DFT results

compound  symmetry  case  functional  remark  classical barrier for hole capture at charge state +1 (configuration-coordinate diagram) [eV]  E_b (Marcus), hole capture, q = +1 [eV]
beta-Ga2O3  C2/m  Sn on Ga's site next to a vacancy of O, on the Ga site with 6 O neighbours at a mean 2.00 Å and the O site with 4 Ga neighbours at a mean 2.01 Å, net spin 1 μB at charge +2 and 0 μB at charge +1, in a metastable form at charge +2 and +1  HSE06  one charge is never the lowest (negative U); the pair isn't bound at some charges; the host also self-traps holes; such barriers missed their lab check, and real ones can be far lower  0.31  0.32